## L10 titanium aluminide
SCAN+rVV10 results
density of states within about 0.4 eV of the Fermi level: 0.813 states/eV per atom